Calculated properties

r2SCAN gives a neutral H interstitial in Zr4C2NO [R-3m] (32-atom cell) a maximum host-atom displacement of 0.229 Å. LDA gives a (010)-oriented Al$_2$Cs$_2$P$_2$S surface [C2/m] (7.9 Å film) an E$_{vac}$ − E$_{CBM}$ of 2.47 eV. EAM (force field) gives the (010) surface of Fe5PtPdNi3 [Amm2] (5.4 Å film) a surface energy per unit area of 1.91 J/m². optPBE-vdW predicts that the (10-10) surface of Au2Cu3In [P-62m] (12.7 Å film) (remark: doubtful: it includes the strain energy of another functional's geometry) has a surface energy per unit area of 0.89 J/m².